DFT results

InGa3Te2S2 (space group Pm)
functional: r²SCAN+D3(BJ)
mass density: 4.928 g/cm³
average nearest-neighbor distance ⟨dNN⟩: 2.497 angstrom
lattice parameter a: 6.781 angstrom
length of lattice vector b: 3.905 angstrom
length of lattice vector c: 8.482 angstrom
conventional-cell β: 105.2 °

monoclinic arsenic telluride, vanadium replacing tellurium (site 1 of 3), with 5.56% vanadium
functional: r²SCAN+D3(BJ)
remark: doubtful: the moment doesn't fit the electron count, so bands are partly filled on this k-mesh
net magnetic moment of the simulation cell (spin only): 3.496 Bohr magnetons
maximum local spin moment: 2.492 Bohr magnetons

GdPtSi (space group I41md), (100) surface, 8.2 Å film
functional: DFT-HSE06
DOS within ~0.2 eV of EF: 0.501 states/eV per atom
spin polarisation near the Fermi level: 8.95 %
maximum local spin moment: 7.162 Bohr magnetons

palladium metaarsenate (PdAs₂O₆) (space group #162), (112̄0) surface, 9.8-Å-thick slab
functional: DFT-r2SCAN
E_vac − E_CBM: 6.37 eV

Co₂Si₃ (space group #164), (0001) surface, 18.5-Å-thick slab
functional: DFT-PBEsol
surface energy per unit area: 1.72 J m-2

PbCd₂ZnSe₄ (space group #8), indium replacing zinc, 1 in every 4 substituted
functional: DFT-r2SCAN
lattice parameter a: 15.56 angstrom
length of lattice vector b: 4.279 angstrom
length of lattice vector c: 8.274 angstrom
doped-site bond distance d_avg, averaged over the 4 nearest neighbours: 2.641 angstrom
atomic volume change ΔΩ/Ω0: 2.061 %

Hf₂Nb₂CN₃ (space group #10), (110) surface, 8.0-Å-thick slab
functional: DFT-HSE06
DOS within ~0.2 eV of EF: 0.273 states/eV per atom

Hf4In2BN (space group P-3m1)
functional: optB88-vdW
DOS within ~0.2 eV of EF: 0.367 states/eV per atom

CuCr₅Se₈ (space group #119), neutral missing selenium atom (next to 3 Cr and 1 Cu), supercell size: 28 atoms, reference: pure elements
functional: optB88-vdW
remark: doubtful: it includes the strain energy of another functional's geometry
formation enthalpy: 2.73 eV

SnSi₅CGe₅ (space group #25), neutral carbon on the tin site, supercell size: 48 atoms, reference: pure elements
functional: DFT-r2SCAN
formation enthalpy: 1.34 eV

Co₂PdSi₂ (space group #127)
functional: r²SCAN+SOC
DOS within ~0.4 eV of EF: 0.513 states/eV per atom

TiTaRuCo (space group Pmmm), Pd substituting for Co, 1 in 8
functional: DFT-PBEsol
DOS within ~0.4 eV of EF: 0.897 states/eV per atom
spin polarisation near the Fermi level: 6.52 %
net magnetic moment of the simulation cell (spin only): 10.15 Bohr magnetons
maximum local spin moment: 1.277 Bohr magnetons